Computed values

At the HISS level, a Ge dangling bond (backed by two O and one Ge) with B in place of the Ge near the interface of GeO2 on Ge(001) (model 2) (a-GeO2 side of interface 1, d = 1.2 Å) (remark: one site in one model; shallow levels aren't counted) shows a charge state of lowest formation energy over the whole Ge band gap of 0.00 e.